Within r2SCAN, GdBi (space group Fm-3m) is found to have a magnetic moment of 0.00 Bohr magnetons per atom.